Computed values

| compound | method | remark | result |
|---|---|---|---|
| Li(110) grown on ZrSi2(021), coincidence cell 3 | r2SCAN+rVV10 | - | work per unit area to separate the interface into two free surfaces 2.01 J m-2; minimum interfacial distance 2.48 Å; V_CPD -1.55 eV |
| BaO2H2(001) grown on AlP(111)A | r2SCAN+rVV10 | - | work per unit area to separate the interface into two free surfaces 1.52 J m-2; minimum interfacial distance 1.87 Å; interfacial dipole shift -3.22 eV |
| P-3m1 CaZn2P2(0001) on F-43m AlAs(111)A | r2SCAN+rVV10 | - | work per unit area to separate the interface into two free surfaces 1.30 J m-2; minimum interfacial distance 2.41 Å; interfacial dipole shift -0.392 eV |
| Ta5Ge3(110) grown on cubic C(110) | r2SCAN+rVV10 | this method failed a lab check: work of separation | work per unit area to separate the interface into two free surfaces 5.21 J m-2 |